MACE-MPA-0 (machine-learned potential) gives Pb7Ge5O16 (#6) (remark: doubtful: it relaxed to a cell whose proportions differ from the given one's by over 8%) an energy of mixing from Pb3O4 and Ge3O4 in the P42/mbc structure of 122.7 meV/atom.